## Mn4Fe3Sb3 in #164
r2SCAN+rVV10 results
net magnetic moment μ: 0.2 Bohr magnetons per atom